When vanadium (V, which isn't a vacancy) on Hf's site in HfSiO4 in I41/amd (charge +1, atom: Hf with 8 O at 2.11 to 2.37 Å, 3.6 Å from the defect) is calculated with r2SCAN ΔSCF (remark: such values missed their lab check, which had only other elements; the frozen core may make Hf's shifts 10 to 20% too large), the Hf 4f BE shift vs. pristine crystal is 0.24 eV, the Hf 4f initial-state CLS vs. defect-free bulk is 0.27 eV and the core-hole screening component of the hafnium 4f XPS chemical shift vs. the defect-free crystal is -0.03 eV.